Within PBE, a neutral Te_i center in hexagonal MoTaTe4 (P-6m2, No. 187) (supercell size: 24 atoms, reference: pure elements) (remark: doubtful: it includes the strain energy of another functional's geometry) is found to have a formation energy of 3.59 eV.
A neutral W_Mo center in trigonal MoSSe3W (P3m1, No. 156) (supercell size: 24 atoms, reference: pure elements) was studied in PBE+D3(BJ), where its formation energy equals 0.25 eV.
Within PBE, a neutral Va_S center (4-fold site) in tetragonal Co9S8 (nonacobalt octasulfide) (I4/mmm, No. 139) (34-atom cell, S-rich growth conditions) (remark: doubtful) is found to have a formation energy of 3.93 eV.
A neutral Va_In center (4-fold site) in cubic CuIn5Se8 (F-43m, No. 216) (supercell size: 28 atoms, reference: pure elements) was studied in r2SCAN, where its formation energy equals 3.43 eV.
A neutral Hg vacancy in CsCl-type LiHg (Pm-3m) (32-atom cell, Hg-rich) was studied in LDA (remark: doubtful: it includes the strain energy of another functional's geometry), where its formation energy equals 1.15 eV.
Within LDA, a neutral Va_Ca center in tetragonal CaCo2P2 (I4/mmm, No. 139) (supercell size: 25 atoms, reference: pure elements) (remark: doubtful: it includes the strain energy of another functional's geometry) is found to have a formation energy of 3.56 eV.
A neutral Va_Se center in cubic Ca4SeTe3 (Pm-3m, No. 221) (supercell size: 32 atoms, reference: pure elements) was studied in revPBE (remark: doubtful: it includes the strain energy of another functional's geometry), where its formation energy equals 5.38 eV.
Within TPSS, a neutral Va_Hf center in orthorhombic HfGe2 (hafnium digermanide) (Cmcm, No. 63) (30-atom cell, Hf-rich growth conditions) (remark: doubtful: it includes the strain energy of another functional's geometry) is found to have a formation energy of 2.32 eV.
A neutral Va_Cl center in trigonal ClMg2P (P3m1, No. 156) (supercell size: 36 atoms, reference: pure elements) was studied in LAK (remark: doubtful: it includes the strain energy of another functional's geometry), where its formation energy equals 4.66 eV.
Within PBE+D3(BJ), a neutral Va_Sb center (site 4 of 6) in monoclinic Al5GaSb6 (Pm, No. 6) (supercell size: 24 atoms, reference: pure elements) (remark: doubtful: it includes the strain energy of another functional's geometry) is found to have a formation energy of 3.31 eV.
Within revPBE, a neutral Cd vacancy (6-fold site) in inverse spinel Cd2SnO4 (Imma) (28-atom cell, from the pure elements) (remark: doubtful: it includes the strain energy of another functional's geometry) is found to have a formation energy of 4.70 eV.
Within PBEsol, a neutral Hf vacancy in Rb2Hf2O5 (P4/mmm) (36-atom cell, from the pure elements) is found to have a formation energy of 14.51 eV.
A neutral Va_Ti center in δ′-dititanium nitride (I4_1/amd, No. 141) (30-atom cell, Ti-rich growth conditions) was studied in PBEsol, where its formation energy equals 4.14 eV.
A neutral Va_Cd center (site 3 of 3) in triclinic Cd3S4Se4Zn5 (P1, No. 1) (supercell size: 32 atoms, reference: pure elements) was studied in PBEsol (remark: doubtful), where its formation energy equals 3.19 eV.
A neutral Sn_Co center in rhombohedral Co3S2Sn2 (R-3m, No. 166) (supercell size: 28 atoms, reference: pure elements) was studied in PBEsol, where its formation energy equals 3.55 eV.
Within PBEsol, a neutral Va_Si center (site 3 of 7) in monoclinic CSi7 (Cm, No. 8) (32-atom cell, C-rich growth conditions) is found to have a formation energy of 2.58 eV.
A neutral S_Se center (site 3 of 4) in monoclinic Mo4S3Se4Te (Cm, No. 8) (supercell size: 24 atoms, reference: pure elements) was studied in PET-OMat-S (machine-learned potential) (remark: doubtful: it includes the strain energy of another functional's geometry), where its formation energy equals -0.41 eV.
A neutral Va_Si center (next to 1 Ge and 3 Si) in monoclinic Ge2Si3 (Cm, No. 8) (30-atom cell, Si-rich growth conditions) was studied in PBEsol, where its formation energy equals 2.56 eV.
Within PET-OMAD-S (machine-learned potential), a neutral Va_Ti center (next to 8 Si and 4 Ta) in orthorhombic NbSi4TaTi2 (Pmmm, No. 47) (supercell size: 32 atoms, reference: pure elements) is found to have a formation energy of 2.23 eV.
A neutral Va_O center (next to 1 Al and 1 Si) in sillimanite (Al2O5Si) (supercell size: 32 atoms, reference: pure elements) was studied in SevenNet-l3i5 (machine-learned potential), where its formation energy equals 5.78 eV.
Within PET-OMat-S (machine-learned potential), a neutral Cu_S center (next to 2 Cu and 4 Ga) in tetragonal CuGaS2 (copper gallium sulfide) (P4/mmm, No. 123) (supercell size: 32 atoms, reference: pure elements) is found to have a formation energy of 1.80 eV.
A neutral In_Ga center in trigonal GaInN2 (P3m1, No. 156) (supercell size: 36 atoms, reference: pure elements) was studied in PBE (remark: doubtful: it includes the strain energy of another functional's geometry), where its formation energy equals 1.10 eV.
A neutral Ge vacancy in WMoGeSi3 (Amm2) (36-atom cell, from the pure elements) was studied in r2SCAN, where its formation energy equals 2.08 eV.
Within PBE, a neutral Va_N center (next to 4 In and 2 Sc) in monoclinic In2N5Sc3 (C2/m, No. 12) (supercell size: 30 atoms, reference: pure elements) is found to have a formation energy of 1.78 eV.
Within PBE, a neutral Ta_i center in half-Heusler CoSbTa (supercell size: 24 atoms, reference: pure elements) is found to have a formation energy of 1.94 eV.
Within PET-OMat-S (machine-learned potential), a neutral H_i center in trigonal Ge5Si3 (P3m1, No. 156) (32-atom cell, Ge-rich growth conditions) is found to have a formation energy of 1.16 eV.
A neutral N vacancy (site 1 of 2) in beta-Si3N4 (P63/m) (28-atom cell, N-rich) was studied in LDA (remark: doubtful: it includes the strain energy of another functional's geometry), where its formation energy equals 6.14 eV.
A neutral Va_Ti center in orthorhombic TiSi (titanium monosilicide) (Cmmm, No. 65) (32-atom cell, Ti-rich growth conditions) was studied in WC (remark: doubtful: it includes the strain energy of another functional's geometry), where its formation energy equals 1.83 eV.
Within PET-MAD-S 1.6 (machine-learned potential), a neutral Va_S center (site 2 of 4) in trigonal MoS4Ta (P-3m1, No. 164) (supercell size: 36 atoms, reference: pure elements) (remark: doubtful: it includes the strain energy of another functional's geometry) is found to have a formation energy of 3.37 eV.
A neutral Va_Nb center (3-fold site) in trigonal CNNbTa (P3, No. 143) (supercell size: 36 atoms, reference: pure elements) was studied in PBE, where its formation energy equals 4.27 eV.
A neutral In_Ga center in triclinic GaIn3P4 (P1, No. 1) (supercell size: 32 atoms, reference: pure elements) was studied in PBEsol, where its formation energy equals 0.29 eV.
Within rSCAN, a neutral As_Ga center (next to 3 As and 1 P) in CuPt-ordered AsGa2P (supercell size: 28 atoms, reference: pure elements) (remark: doubtful: it includes the strain energy of another functional's geometry) is found to have a formation energy of 2.54 eV.